{"compound": "monoclinic hafnium(IV) oxide", "system": "O vacancy (V_O), Q = -2, S = 1, O site, CN 4, avg. d(O–Hf) = 2.20 Å, ~C1", "method": "r²SCAN on HSE06 geometries", "remark": "the ground state is unsure", "net spin on all the Hf atoms [electrons]": 1.38, "net spin on all the O atoms [electrons]": 0.62}